Calculated properties

r²SCAN+rVV10//rev-vdW-DF2 gives the reaction Al(N(CH3)2)3* → Al(N(CH3)2)2* + N(CH3)2* on Al-terminated θ-CuAl2(001) precovered with 15.9 Al per nm² (1.83 nm² cell) (remark: the same calculation in rev-vdW-DF2 missed its lab check on clean surfaces' barriers; an adsorbed state may be short-lived; the surface itself rearranges) a forward activation barrier from the adsorbed reactant of 0.62 eV.